First-principles data

We ran PBEsol ΔSCF on r2SCAN+rVV10 geometries on a surface O atom (bonded to 2 Hf, and to Si of the adsorbate; 0.1 Å above the adsorbate-free surface's top heavy atom) beside reacted SiMe3(NHSiMe3) (split into C3H9Si (on O) and C3H10NSi (on Hf)) on bare monoclinic HfO2(-111) (coverage 0.76 per nm²) (remark: its lab check passed, but had no case like this; other products may be lower) and found that its BE(O 1s) relative to E_vac of the surface prior to adsorption (single-line experimental calibration) is 536.33 eV and its O 1s CLS relative to the substrate component is 0.68 eV.
We ran HSE06 ΔSCF on r2SCAN+rVV10 geometries on an O atom (bonded to C, and to Si of the surface) of intact adsorbed acetic acid on clean (100) surface of silicon with p(2×2) ordering of buckled dimers (adsorbed at an areal density of 0.85/nm²) and found that its BE(O 1s) relative to E_vac of the surface prior to adsorption (single-line experimental calibration) is 536.04 eV.